4H-silicon carbide, diffusion of Si-site Bi via Si vacancies, path: the lowest for long-range travel within one plane, charge -2
functional: DFT-PBEsol
remark: a rival form or path lies close; the supercell may bias an open shell's anisotropy; not checked against measurements
lowest principal value of the saddle's elastic dipole less the ground state's orientation average (positive if it expands the crystal): -11.6 eV
middle principal value of the saddle's elastic dipole less the ground state's orientation average (positive if it expands the crystal): 13.3 eV
highest principal value of the saddle's elastic dipole less the ground state's orientation average (positive if it expands the crystal): 33.0 eV